Computed values

- SnInAu (C2/m): r2SCAN mean atomic volume 24 Å³ per atom
- TiO2(B) (C2/m), (100) surface, 11.8 Å film: PBEsol ionization potential 7.6 eV; vs measured: TiO2 (phase not stated): ionisation energy = 7.3 eV
- double perovskite ReCoSr2O6(100) surface, 11.2 Å thick film: PBE (remark: not the ground state) maximum spin magnetic moment on a single atom 2.232 μ_B
- ordered AlAs0.5Sb0.5(11-20) surface (R3m), 8.5 Å thick film: PBEsol ionization potential 5.1 eV
- Al8CuRhPtCo (Cmmm): PBE mean bond length at the Pt site for 10-fold coordination 2.612 angstrom
- Ti2HfN3 (P-3m1): LDA D(E) averaged from about 0.4 eV below to about 0.4 eV above E_F 0.372 states/eV per atom
- Ti2ZrHfO8(100) surface (I-4m2), 3.4 Å thick film: PBEsol E_vac − E_CBM 3.8 eV
- TiZrPbSnO6 (Pmm2): LDA (remark: doubtful) electron band mass 0.49 m_e
- ordered AlTe0.5Se0.5 (R3m), 2D sheet, 3L: HSE06@PBE (remark: doubtful) E_vac − E_CBM 3.9 eV
- rocksalt titanium mononitride(110) surface, 10.4 Å thick film: MACE-MPA-0 (machine-learned potential) surface energy 2.6 J/m^2
- Al8TiTa(110) surface (P2/m), 7.6 Å thick film: r2SCAN (remark: doubtful: it includes the strain energy of another functional's geometry) surface energy 1.4 J/m^2
- Zn5MgS6 (P31m): PET-OMat-S (machine-learned potential) energy relative to the composition-weighted average of ZnS and MgS in their P63mc forms 5.472 meV per atom